2H-aluminum nitride, Sc-N pair (Sc_Al–N_i), charge +2, spin 1/2, about Cs symmetry, nucleus: Al with 4 N at 1.85 to 1.95 Å, 4.49 Å from the atom with the most spin, mean of 2 alike; DD-PBE0 on HSE06 geometries; quadrupole coupling eQVzz/h of ²⁷Al: -6.91 MHz; net spin on the atom (in its Voronoi cell): 0.002 electrons